Simulation summary

1. Ga5N3As2 [Cm, monoclinic]: DFT (PBEsol) DOS within ~0.2 eV of EF 0.058 states/eV per atom